First-principles data

The reaction O-H* + WCl5 → O-WCl4* + HCl at a full inhibitor layer of (dimethylamino)trimethylsilane (bound by SiMe3(NMe2) + H* → SiC3H9* + C2H7N; 2.8 per nm²), less one molecule per cell, on amorphous SiO2 with 4.1 OH per nm² (1.45 nm² cell) was studied in optB88-vdW//r2SCAN+rVV10 (remark: not checked against measurements; from a constrained structure, not a true saddle; one patch of a glass that a learned potential made; the slab has a lower form), where its transition-state energy referenced to the reactants at infinite separation equals -0.19 eV, its energy barrier with respect to the adsorbed state equals 0.75 eV and its E_TS(inhibited) − E_TS(uninhibited), each at its best site equals 0.35 eV.